Calculated properties

monoclinic NbRu3O8 in C2/m, monoclinic, -1% biaxial strain in the (001) plane
functional: DFT (r2SCAN)
calculated electronic band gap: 0.00 eV

monoclinic CsGaSe2 in C2/c, monoclinic
functional: DD-r²SCANH
calculated lowest direct bandgap: 4.405 eV